Simulation summary

According to strained cells' levels (r2SCAN, without spin-orbit coupling), tetragonal In$_2$SbP (#122) (temperature: 300, bands: hse06, carriers: electrons, doping: 19) has a CBM deformation potential E$_{def}$ of 6.8 eV.